With r²SCAN+rVV10, we obtain for MoReV2S8 in Pmm2, no. 25 a density of states within about 0.4 eV of the Fermi level of 0.285 states/eV per atom. Calculations on a neutral Pt vacancy (next to 3 Co, 4 Fe, 1 Ni and 4 Pt) in Fe3Co2Pt3Ni4 in Pm (24-atom cell) with r2SCAN yield a density of states within about 0.4 eV of the Fermi level of 0.611 states/eV per atom, a spin polarisation near the Fermi level of -50.56 %, a net spin moment of the cell of 33.92 μB and a largest spin moment on one atom of 3.235 μB. With r2SCAN, we obtain for CdAlMo8Ge2C4 in Imm2, no. 44 a density of states within about 0.4 eV of the Fermi level of 0.514 states/eV per atom and an energy of mixing from Mo4AlGeC2 and Mo4CdGeC2 in the P-6m2 structure of 5.957 meV/atom. Calculations on Sr2Ag4ZnAl3 in P-4m2 with HSE06 yield a density of states within about 0.4 eV of the Fermi level of 0.454 states/eV per atom. With PBEsol, we obtain for a Li_Cu center in CuAg5 in P-3m1, no. 164 (1 out of 4) a density of states within about 0.4 eV of the Fermi level of 0.250 states/eV per atom. With TM, we obtain for a Se_Ag⁰ center in a sheet of AgSeO3 (cell size N_atoms = 20) a density of states within about 0.4 eV of the Fermi level of 0.205 states/eV per atom. With r2SCAN, we obtain for Ti5Cu3 in Im-3m (remark: doubtful: the average over energy may be far from the value at the Fermi level itself, and can even change the other way) a density of states within about 0.4 eV of the Fermi level of 1.511 states/eV per atom. With rMS-RPBEl, we obtain for Cu2Pd4AlMg9 in P1, no. 1 (two solute atoms far from each other) a density of states within about 0.4 eV of the Fermi level of 0.339 states/eV per atom. Calculations on Sr2Ir3AgSn4 in P-4m2 with r²SCAN+SOC yield a density of states within about 0.4 eV of the Fermi level of 0.581 states/eV per atom. With optB86b-vdW, we obtain for a Ge_Ag⁰ center (site 1 of 2) in GaAg2GeTe4 in I-4, no. 82 (cell size N_atoms = 32) a density of states within about 0.4 eV of the Fermi level of 0.333 states/eV per atom. With r2SCAN, we obtain for a V_Cu⁰ center (next to 12 Au) in Cu3Au8 in C2/m, no. 12 (cell size N_atoms = 33) a density of states within about 0.4 eV of the Fermi level of 0.280 states/eV per atom. Calculations on Cd4KRbCs2Sb2As2 in P1, no. 1 with LDA yield a density of states within about 0.4 eV of the Fermi level of 0.104 states/eV per atom. With HSEsol, we obtain for Ni substituting for Au in Au2Ag7 in P-31m (25% Ni) a density of states within about 0.4 eV of the Fermi level of 0.254 states/eV per atom. With MS-PBEl, we obtain for Ti3TaC4 in Cmmm, no. 65 a density of states within about 0.4 eV of the Fermi level of 0.221 states/eV per atom. With r²SCAN+SOC, we obtain for a Cu_Ag center (14-fold site) in Sn2Ag6Sr in P4/mmm, no. 123 (1 out of 24) a density of states within about 0.4 eV of the Fermi level of 0.279 states/eV per atom. With r2SCAN, we obtain for SnPd3La in Imma, no. 74 a density of states within about 0.4 eV of the Fermi level of 0.496 states/eV per atom and a highest zone-centre vibration of the computed cell of 240.4 cm⁻¹.